CoWF₆ (R3̄, No. 148) by r2SCAN+U => energy of formation -2.57 eV per atom
Sc₂OCl (P3m1, No. 156) by r2SCAN+rVV10 => density 3.60 g/cm³, cohesive energy 5.57 eV/atom